DFT results

Crystal & Space group & System & measured & Method & Result \\
\hline
AlB2-type zirconium diboride & - & - & formation enthalpy -73.8 kcal/mol (298 K) & PET-OMat-S (machine-learned potential) & formation energy -1.0 eV/atom \\
tetragonal MoNi6Al & P4/mmm, #123 & - & - & r2SCAN+rVV10 & DOS near EF (about ±0.2 eV) 0.748 states/eV per atom \\
tetragonal LiCo2P2 & I4/mmm, #139 & - & - & RPA@r2SCAN & formation energy -0.5 eV/atom \\
tetragonal BeMgCd2Te4 & P-42m, #111 & - & - & DFT-r2SCAN & calculated density 5.088 g cm⁻³; average nearest-neighbor distance 2.618 angstrom; lattice parameter along the a axis 6.323 angstrom; lattice constant c 6.274 angstrom; avg. distance from Cd to its 4 NNs 2.830 angstrom; avg. distance from Mg to its 4 NNs 2.791 angstrom \\
monoclinic Ba2ZnIn3 & Cm, #8 & - & - & DFT-r2SCAN & ρ(300 K) 62 μΩ cm \\
trigonal platinum ditelluride & P-3m1, #164 & - & - & DFT-PBEsol & bulk modulus K 65 GPa \\
Nb5Pd & Cmmm & - & - & PET-OMat-S (machine-learned potential) & bulk modulus K 178 GPa \\
cubic MgScCu4 & F-43m, #216 & under uniaxial strain of +2% in the [111] direction & - & DFT-r2SCAN & V/N 14 Å^3/atom \\
monoclinic Ag2MgSiO4 & C2/m, #12 & - & - & DFT-PBEsol & softest optical mode frequency at q = 0 (negative if unstable) 86.86 1/cm; direction-averaged optical dielectric constant 6.196; mean long-wavelength refractive index 2.489 \\
orthorhombic Mo2WTiSi4 & Pmm2, #25 & - & - & HSE12 & calculated bandgap 0.0 eV \\
tetragonal SrSiAs2 & I-42d, #122 & - & - & DFT-HSE06 & calculated bandgap 1.5 eV \\
trigonal Ag2GaTlO4 & P-3m1, #164 & - & - & PET-MAD-S 1.6 (machine-learned potential) & V/N 14 Å^3/atom \\